First-principles data

We ran SevenNet-l3i5 (machine-learned potential) on CdAl2O4 [I-4] (at 4 GPa) and found that its atomic volume is 13.3 Å3/atom.